1. intermetallic TiNi<sub>12</sub>Zn<sub>3</sub> [Im-3m], (111) slab: r2SCAN non-dissociative N<sub>2</sub> adsorption energy with the r2SCAN functional -0.85 eV
2. CrMn7Si2B3 [Pmmn], (102) surface: r2SCAN non-dissociative N<sub>2</sub> adsorption energy with the r2SCAN functional -0.51 eV
3. ScNiSi [Pnma], (101) surface: r2SCAN non-dissociative N<sub>2</sub> adsorption energy with the r2SCAN functional -0.79 eV
4. La<sub>32</sub>RuBi<sub>15</sub>Sb<sub>15</sub>Te [Pm-3m], (100) slab: r2SCAN non-dissociative N<sub>2</sub> adsorption energy with the r2SCAN functional -0.32 eV
5. Ti2GeSi3 [C2], (13-1) surface: r2SCAN non-dissociative N<sub>2</sub> adsorption energy with the r2SCAN functional -0.70 eV
6. neodymium nickel sulfide (Nd<sub>2</sub>Ni<sub>2</sub>S) [R-3m], (01-15) slab: r2SCAN non-dissociative N<sub>2</sub> adsorption energy with the r2SCAN functional -0.80 eV
7. intermetallic Re<sub>2</sub>Fe [I4/mmm], (103) slab: r2SCAN non-dissociative N<sub>2</sub> adsorption energy with the r2SCAN functional -1.16 eV
8. LiMn31Si8B12 [Pm], (001) surface: r2SCAN non-dissociative N<sub>2</sub> adsorption energy with the r2SCAN functional -1.32 eV